First-principles data

crystal, space group, case, functional, result
Cu3Ge2Nb2O12, #1, (1-11) facet, r²SCAN+U, E_surf 0.9 J/m2
Ca3Mn2Si4O14, C2/c, -, r²SCAN+U, E_form -3.0 eV per atom